one hydrogen atom introduced into the amorphous Mo<sub>2</sub>C structure, averaged over the simulated samples, no tunneling contribution by r²SCAN + harmonic transition-state theory (remark: not checked against measurements; for H in metallic glasses such barriers are mostly above the measured ones; a learned potential made the glass; may be off by several orders of magnitude) → log₁₀[D(25 °C)/(m²/s)] -20.6, log₁₀[D(100 °C)/(m²/s)] -17.7, log₁₀[D(400 °C)/(m²/s)] -12.7
nickel monosilicide (Pnma), B<sub>i</sub> diffusion, fastest direction: [100] by r²SCAN+rVV10 + harmonic transition-state theory on rescaled r²SCAN geometries and vibrations (remark: not checked against measurements; a lower path may have been missed; most of the impurity would be trapped at vacancies, so a measured diffusivity would be lower) → log10 diffusivity (m²/s, T = 100 °C) -19.4, log10 diffusivity (m²/s, T = 400 °C) -13.5, log10 diffusivity (m²/s, T = 800 °C) -10.7, diffusion activation energy Q (from the slope of the Arrhenius plot at 400 °C) 0.99 eV, log10 of the diffusion pre-exponential factor D<sub>0</sub> (m²/s) at 400 °C -6.1
Al3Sc (Pm-3m), S migration by the interstitial mechanism by PBEsol + harmonic transition-state theory on rescaled r²SCAN geometries and vibrations (remark: not checked against measurements; most of the impurity would be trapped at vacancies, so a measured diffusivity would be lower) → log10 diffusivity (m²/s, T = 100 °C) -16.7, log10 diffusivity (m²/s, T = 400 °C) -12.4, log10 diffusivity (m²/s, T = 800 °C) -10.5, diffusion activation energy Q (from the slope of the Arrhenius plot at 400 °C) 0.71 eV, log10 of the diffusion pre-exponential factor D<sub>0</sub> (m²/s) at 400 °C -7.1
titanium(III) nitride (Fm-3m), I<sub>i</sub> diffusion, in its equilibrium configuration I kicks out a host N atom and occupies its site by r²SCAN+rVV10 + harmonic transition-state theory on rescaled r²SCAN geometries and vibrations (remark: not checked against measurements; the small cell strains the interstitial, raising its energy; the small cell strains the saddle, raising its energy; a lower path may have been missed; most of the impurity would be trapped at vacancies, so a measured diffusivity would be lower) → log10 diffusivity (m²/s, T = 100 °C) -59.3, log10 diffusivity (m²/s, T = 400 °C) -35.9, log10 diffusivity (m²/s, T = 800 °C) -25.1, diffusion activation energy Q (from the slope of the Arrhenius plot at 400 °C) 3.89 eV, log10 of the diffusion pre-exponential factor D<sub>0</sub> (m²/s) at 400 °C -6.8
IrAl (Pm-3m), S migration by the interstitial mechanism by r²SCAN+rVV10 + harmonic transition-state theory on rescaled r²SCAN geometries and vibrations (remark: not checked against measurements; the real crystal is probably full of vacancies, unlike this ideal one; the small cell strains the interstitial, raising its energy; the small cell strains the saddle, raising its energy; most of the impurity would be trapped at vacancies, so a measured diffusivity would be lower) → log10 diffusivity (m²/s, T = 100 °C) -17.7, log10 diffusivity (m²/s, T = 400 °C) -13.0, log10 diffusivity (m²/s, T = 800 °C) -10.8, diffusion activation energy Q (from the slope of the Arrhenius plot at 400 °C) 0.78 eV, log10 of the diffusion pre-exponential factor D<sub>0</sub> (m²/s) at 400 °C -7.2
platinum dialuminide (Fm-3m), H<sub>i</sub> diffusion, quantum tunnelling not included by PBEsol + harmonic transition-state theory on rescaled r²SCAN geometries and vibrations (remark: not checked against measurements; the saddle has a very soft mode, so its vibrations are rough) → log10 diffusivity (m²/s, T = 100 °C) -10.2, log10 diffusivity (m²/s, T = 400 °C) -8.5, log10 diffusivity (m²/s, T = 800 °C) -7.7, diffusion activation energy Q (from the slope of the Arrhenius plot at 400 °C) 0.29 eV, log10 of the diffusion pre-exponential factor D<sub>0</sub> (m²/s) at 400 °C -6.3
palladium (Fm-3m), O<sub>i</sub> diffusion by RPBE + harmonic transition-state theory on rescaled r²SCAN geometries and vibrations (remark: the same calculation in r2SCAN missed its lab check on diffusivities; run without spin, though r2SCAN would give the crystal moments) → log10 diffusivity (m²/s, T = 100 °C) -15.4, log10 diffusivity (m²/s, T = 400 °C) -11.4, log10 diffusivity (m²/s, T = 800 °C) -9.5, diffusion activation energy Q (from the slope of the Arrhenius plot at 400 °C) 0.68 eV, log10 of the diffusion pre-exponential factor D<sub>0</sub> (m²/s) at 400 °C -6.3
TiAl (P4/mmm), H migration by the interstitial mechanism, no tunneling, in the slowest direction, along [001] by PBEsol + harmonic transition-state theory on rescaled r²SCAN geometries and vibrations (remark: not checked against measurements; run without spin, though r2SCAN would give the crystal moments) → log10 diffusivity (m²/s, T = 100 °C) -17.4, log10 diffusivity (m²/s, T = 400 °C) -12.1, log10 diffusivity (m²/s, T = 800 °C) -9.6, diffusion activation energy Q (from the slope of the Arrhenius plot at 400 °C) 0.88 eV, log10 of the diffusion pre-exponential factor D<sub>0</sub> (m²/s) at 400 °C -5.5
cobalt monoaluminide (Pm-3m), S<sub>i</sub> diffusion by PBEsol + harmonic transition-state theory on rescaled r²SCAN geometries and vibrations (remark: not checked against measurements; run without spin, though r2SCAN would give the crystal moments; the small cell strains the interstitial, raising its energy; the small cell strains the saddle, raising its energy; most of the impurity would be trapped at vacancies, so a measured diffusivity would be lower) → log10 diffusivity (m²/s, T = 100 °C) -14.9, log10 diffusivity (m²/s, T = 400 °C) -11.4, log10 diffusivity (m²/s, T = 800 °C) -9.7, diffusion activation energy Q (from the slope of the Arrhenius plot at 400 °C) 0.60 eV, log10 of the diffusion pre-exponential factor D<sub>0</sub> (m²/s) at 400 °C -6.9
rhodium monosilicide (Pnma), H<sub>i</sub> diffusion, without tunneling correction, fastest direction, weak anisotropy by RPBE + harmonic transition-state theory on rescaled r²SCAN geometries and vibrations (remark: not checked against measurements) → log10 diffusivity (m²/s, T = 100 °C) -11.4, log10 diffusivity (m²/s, T = 400 °C) -9.0, log10 diffusivity (m²/s, T = 800 °C) -8.0, diffusion activation energy Q (from the slope of the Arrhenius plot at 400 °C) 0.38 eV, log10 of the diffusion pre-exponential factor D<sub>0</sub> (m²/s) at 400 °C -6.1
one oxygen atom introduced into the amorphous MoN structure, averaged over the simulated samples, no tunneling contribution by RPBE + harmonic transition-state theory on rescaled r²SCAN geometries and vibrations (remark: not checked against measurements; a most stable site has a host atom moved to another place, and a lower one may have been missed; an unconverged hop may be higher; mostly host atoms move at a saddle, so the prefactor is poor; leaves out a cell with no converged saddle; for H in metallic glasses such barriers are mostly above the measured ones; a learned potential made the glass; may be off by several orders of magnitude) → log₁₀[D(25 °C)/(m²/s)] -43.2, log₁₀[D(100 °C)/(m²/s)] -35.8, log₁₀[D(400 °C)/(m²/s)] -22.8
Ru (P63/mmc), F migration by the interstitial mechanism, in the fastest direction, along [001] by r²SCAN + harmonic transition-state theory (remark: not checked against measurements; most of the impurity would be trapped at vacancies, so a measured diffusivity would be lower; reaching this path from the most stable site may cost more) → log10 diffusivity (m²/s, T = 100 °C) -14.2, log10 diffusivity (m²/s, T = 400 °C) -10.9, log10 diffusivity (m²/s, T = 800 °C) -9.3, diffusion activation energy Q (from the slope of the Arrhenius plot at 400 °C) 0.56 eV, log10 of the diffusion pre-exponential factor D<sub>0</sub> (m²/s) at 400 °C -6.7
metallic silver (Fm-3m), H<sub>i</sub> diffusion, quantum tunnelling not included by r²SCAN+rVV10 + harmonic transition-state theory on rescaled r²SCAN geometries and vibrations (remark: the same calculation in r2SCAN missed its lab check on activation energies) → log10 diffusivity (m²/s, T = 100 °C) -9.9, log10 diffusivity (m²/s, T = 400 °C) -8.4, log10 diffusivity (m²/s, T = 800 °C) -7.8, diffusion activation energy Q (from the slope of the Arrhenius plot at 400 °C) 0.23 eV, log10 of the diffusion pre-exponential factor D<sub>0</sub> (m²/s) at 400 °C -6.7
Al<sub>3</sub>Ru<sub>2</sub> (I4/mmm), Cl<sub>i</sub> diffusion, [001] direction, where diffusivity is lowest by r²SCAN + harmonic transition-state theory (remark: not checked against measurements; most of the impurity would be trapped at vacancies, so a measured diffusivity would be lower; reaching this path from the most stable site may cost more) → log10 diffusivity (m²/s, T = 100 °C) -45.1, log10 diffusivity (m²/s, T = 400 °C) -27.5, log10 diffusivity (m²/s, T = 800 °C) -19.4, diffusion activation energy Q (from the slope of the Arrhenius plot at 400 °C) 2.91 eV, log10 of the diffusion pre-exponential factor D<sub>0</sub> (m²/s) at 400 °C -5.7
one oxygen atom introduced into the amorphous TaC structure, averaged over the simulated samples, no tunneling contribution by r²SCAN + harmonic transition-state theory (remark: not checked against measurements; the glass itself settled at a site, which makes this unsure; a most stable site has a host atom moved to another place, and a lower one may have been missed; for H in metallic glasses such barriers are mostly above the measured ones; a learned potential made the glass; may be off by several orders of magnitude) → log₁₀[D(25 °C)/(m²/s)] -64.8, log₁₀[D(100 °C)/(m²/s)] -53.1, log₁₀[D(400 °C)/(m²/s)] -32.4
niobium trialuminide (I4/mmm), H<sub>i</sub> diffusion, slowest axis [001], without tunneling correction by PBEsol + harmonic transition-state theory on rescaled r²SCAN geometries and vibrations (remark: not checked against measurements) → log10 diffusivity (m²/s, T = 100 °C) -19.0, log10 diffusivity (m²/s, T = 400 °C) -12.7, log10 diffusivity (m²/s, T = 800 °C) -9.9, diffusion activation energy Q (from the slope of the Arrhenius plot at 400 °C) 1.03 eV, log10 of the diffusion pre-exponential factor D<sub>0</sub> (m²/s) at 400 °C -5.0
tungsten silicide (I4/mmm), B<sub>i</sub> diffusion, fastest direction: [001] by r²SCAN+rVV10 + harmonic transition-state theory on rescaled r²SCAN geometries and vibrations (remark: not checked against measurements; most of the impurity would be trapped at vacancies, so a measured diffusivity would be lower) → log10 diffusivity (m²/s, T = 100 °C) -34.0, log10 diffusivity (m²/s, T = 400 °C) -21.5, log10 diffusivity (m²/s, T = 800 °C) -15.7, diffusion activation energy Q (from the slope of the Arrhenius plot at 400 °C) 2.08 eV, log10 of the diffusion pre-exponential factor D<sub>0</sub> (m²/s) at 400 °C -6.0
TiSi2 (Fddd), B migration by the interstitial mechanism, with a the shortest axis and c the longest, in the slowest direction, along [001] by RPBE + harmonic transition-state theory on rescaled r²SCAN geometries and vibrations (remark: not checked against measurements) → log10 diffusivity (m²/s, T = 100 °C) -30.7, log10 diffusivity (m²/s, T = 400 °C) -19.7, log10 diffusivity (m²/s, T = 800 °C) -14.6, diffusion activation energy Q (from the slope of the Arrhenius plot at 400 °C) 1.83 eV, log10 of the diffusion pre-exponential factor D<sub>0</sub> (m²/s) at 400 °C -5.9
titanium (P6<sub>3</sub>/mmc), O<sub>i</sub> diffusion, near-isotropic diffusion, value for the slowest direction by r²SCAN + harmonic transition-state theory (remark: this method missed its lab check on diffusivities) → log10 diffusivity (m²/s, T = 100 °C) -36.4, log10 diffusivity (m²/s, T = 400 °C) -22.9, log10 diffusivity (m²/s, T = 800 °C) -16.6, diffusion activation energy Q (from the slope of the Arrhenius plot at 400 °C) 2.25 eV, log10 of the diffusion pre-exponential factor D<sub>0</sub> (m²/s) at 400 °C -6.1
W (Pm-3n), O migration by the interstitial mechanism by r²SCAN + harmonic transition-state theory (remark: this method missed its lab check on diffusivities) → log10 diffusivity (m²/s, T = 100 °C) -22.5, log10 diffusivity (m²/s, T = 400 °C) -15.3, log10 diffusivity (m²/s, T = 800 °C) -12.0, diffusion activation energy Q (from the slope of the Arrhenius plot at 400 °C) 1.19 eV, log10 of the diffusion pre-exponential factor D<sub>0</sub> (m²/s) at 400 °C -6.4
copper (Fm-3m), Cl<sub>i</sub> diffusion by r²SCAN+rVV10 + harmonic transition-state theory on rescaled r²SCAN geometries and vibrations (remark: not checked against measurements; the small cell strains the interstitial, raising its energy; the small cell strains the saddle, raising its energy; most of the impurity would be trapped at vacancies, so a measured diffusivity would be lower) → log10 diffusivity (m²/s, T = 100 °C) -11.2, log10 diffusivity (m²/s, T = 400 °C) -9.1, log10 diffusivity (m²/s, T = 800 °C) -8.1, diffusion activation energy Q (from the slope of the Arrhenius plot at 400 °C) 0.34 eV, log10 of the diffusion pre-exponential factor D<sub>0</sub> (m²/s) at 400 °C -6.5
zirconium (P6<sub>3</sub>/mmc), O<sub>i</sub> diffusion, fast-diffusion direction, almost isotropic by r²SCAN+rVV10 + harmonic transition-state theory on rescaled r²SCAN geometries and vibrations (remark: the same calculation in r2SCAN missed its lab check on diffusivities) → log10 diffusivity (m²/s, T = 100 °C) -34.4, log10 diffusivity (m²/s, T = 400 °C) -21.8, log10 diffusivity (m²/s, T = 800 °C) -15.9, diffusion activation energy Q (from the slope of the Arrhenius plot at 400 °C) 2.09 eV, log10 of the diffusion pre-exponential factor D<sub>0</sub> (m²/s) at 400 °C -6.1
AlCTi<sub>2</sub> (P6<sub>3</sub>/mmc), B<sub>i</sub> diffusion, [001] direction, where diffusivity is lowest by r²SCAN + harmonic transition-state theory (remark: not checked against measurements) → log10 diffusivity (m²/s, T = 100 °C) -47.5, log10 diffusivity (m²/s, T = 400 °C) -29.0, log10 diffusivity (m²/s, T = 800 °C) -20.5, diffusion activation energy Q (from the slope of the Arrhenius plot at 400 °C) 3.06 eV, log10 of the diffusion pre-exponential factor D<sub>0</sub> (m²/s) at 400 °C -6.1
cobalt monosilicide (P2<sub>1</sub>3), O<sub>i</sub> diffusion by RPBE + harmonic transition-state theory on rescaled r²SCAN geometries and vibrations (remark: not checked against measurements; most of the impurity would be trapped at vacancies, so a measured diffusivity would be lower) → log10 diffusivity (m²/s, T = 100 °C) -18.5, log10 diffusivity (m²/s, T = 400 °C) -13.2, log10 diffusivity (m²/s, T = 800 °C) -10.7, diffusion activation energy Q (from the slope of the Arrhenius plot at 400 °C) 0.88 eV, log10 of the diffusion pre-exponential factor D<sub>0</sub> (m²/s) at 400 °C -6.6
elemental rhodium (Fm-3m), I<sub>i</sub> diffusion, pathway passes through substitutional I on the Rh site, with the Rh atom kicked out by RPBE + harmonic transition-state theory on rescaled r²SCAN geometries and vibrations (remark: not checked against measurements; the small cell strains the interstitial, raising its energy; the small cell strains the saddle, raising its energy; one saddle of the network is mostly a move of host atoms, with an assumed prefactor; the barrier differs much at the rougher settings that chose the path; most of the impurity would be trapped at vacancies, so a measured diffusivity would be lower) → log10 diffusivity (m²/s, T = 100 °C) -16.5, log10 diffusivity (m²/s, T = 400 °C) -12.0, log10 diffusivity (m²/s, T = 800 °C) -10.0, diffusion activation energy Q (from the slope of the Arrhenius plot at 400 °C) 0.74 eV, log10 of the diffusion pre-exponential factor D<sub>0</sub> (m²/s) at 400 °C -6.5
Mo (Im-3m), C migration by the interstitial mechanism by r²SCAN + harmonic transition-state theory (remark: this method missed its lab check on diffusivities) → log10 diffusivity (m²/s, T = 100 °C) -24.6, log10 diffusivity (m²/s, T = 400 °C) -16.6, log10 diffusivity (m²/s, T = 800 °C) -12.9, diffusion activation energy Q (from the slope of the Arrhenius plot at 400 °C) 1.33 eV, log10 of the diffusion pre-exponential factor D<sub>0</sub> (m²/s) at 400 °C -6.6
copper dialuminide (I4/mcm), Cl<sub>i</sub> diffusion, fastest direction: [001] by RPBE + harmonic transition-state theory on rescaled r²SCAN geometries and vibrations (remark: not checked against measurements; most of the impurity would be trapped at vacancies, so a measured diffusivity would be lower) → log10 diffusivity (m²/s, T = 100 °C) -17.3, log10 diffusivity (m²/s, T = 400 °C) -12.4, log10 diffusivity (m²/s, T = 800 °C) -10.1, diffusion activation energy Q (from the slope of the Arrhenius plot at 400 °C) 0.82 eV, log10 of the diffusion pre-exponential factor D<sub>0</sub> (m²/s) at 400 °C -6.3
iridium monosilicide (Pnma), C<sub>i</sub> diffusion, fastest direction: [001] by r²SCAN+rVV10 + harmonic transition-state theory on rescaled r²SCAN geometries and vibrations (remark: not checked against measurements) → log10 diffusivity (m²/s, T = 100 °C) -27.3, log10 diffusivity (m²/s, T = 400 °C) -17.8, log10 diffusivity (m²/s, T = 800 °C) -13.4, diffusion activation energy Q (from the slope of the Arrhenius plot at 400 °C) 1.58 eV, log10 of the diffusion pre-exponential factor D<sub>0</sub> (m²/s) at 400 °C -6.0
Ta2N (P-31m), F migration by the interstitial mechanism, in the fastest direction, within the (001) plane by r²SCAN + harmonic transition-state theory (remark: not checked against measurements; most of the impurity would be trapped at vacancies, so a measured diffusivity would be lower; reaching this path from the most stable site may cost more) → log10 diffusivity (m²/s, T = 100 °C) -19.1, log10 diffusivity (m²/s, T = 400 °C) -13.5, log10 diffusivity (m²/s, T = 800 °C) -10.8, diffusion activation energy Q (from the slope of the Arrhenius plot at 400 °C) 0.94 eV, log10 of the diffusion pre-exponential factor D<sub>0</sub> (m²/s) at 400 °C -6.4
TaN (P-6m2), F migration by the interstitial mechanism, in the slowest direction, within the (001) plane by RPBE + harmonic transition-state theory on rescaled r²SCAN geometries and vibrations (remark: not checked against measurements; a lower path may have been missed) → log10 diffusivity (m²/s, T = 100 °C) -64.0, log10 diffusivity (m²/s, T = 400 °C) -38.1, log10 diffusivity (m²/s, T = 800 °C) -26.1, diffusion activation energy Q (from the slope of the Arrhenius plot at 400 °C) 4.30 eV, log10 of the diffusion pre-exponential factor D<sub>0</sub> (m²/s) at 400 °C -6.0
zirconium boride (P6/mmm), H<sub>i</sub> diffusion, slowest axis [001], without tunneling correction by r²SCAN+rVV10 + harmonic transition-state theory on rescaled r²SCAN geometries and vibrations (remark: not checked against measurements) → log10 diffusivity (m²/s, T = 100 °C) -21.2, log10 diffusivity (m²/s, T = 400 °C) -14.4, log10 diffusivity (m²/s, T = 800 °C) -11.2, diffusion activation energy Q (from the slope of the Arrhenius plot at 400 °C) 1.14 eV, log10 of the diffusion pre-exponential factor D<sub>0</sub> (m²/s) at 400 °C -5.9
ruthenium monosilicide (Pm-3m), C<sub>i</sub> diffusion by r²SCAN+rVV10 + harmonic transition-state theory on rescaled r²SCAN geometries and vibrations (remark: not checked against measurements; most of the impurity would be trapped at vacancies, so a measured diffusivity would be lower) → log10 diffusivity (m²/s, T = 100 °C) -27.9, log10 diffusivity (m²/s, T = 400 °C) -18.2, log10 diffusivity (m²/s, T = 800 °C) -13.7, diffusion activation energy Q (from the slope of the Arrhenius plot at 400 °C) 1.61 eV, log10 of the diffusion pre-exponential factor D<sub>0</sub> (m²/s) at 400 °C -6.1